Simulation summary

Task: estimate the transition-state theory on rev-vdW-DF2//r2SCAN+rVV10 result for (diethylamino)trimethylsilane adsorbed on methylated amorphous SiO2 (a model of SiOCH), with 2.8 Si-CH3 and 1.4 OH per nm² (1.45 nm² cell) (remark: not checked against measurements; one patch of a glass that a learned potential made; the slab may have a lower form).
Answer: activation energy for molecular desorption from the Arrhenius equation at 250 °C 0.72 eV, log10 of the rate constant for non-dissociative desorption in s⁻¹ at 150 °C 10.3, log10 of the rate constant for non-dissociative desorption in s⁻¹ at 250 °C 11.9 and log10 of the rate constant for non-dissociative desorption in s⁻¹ at 350 °C 13.0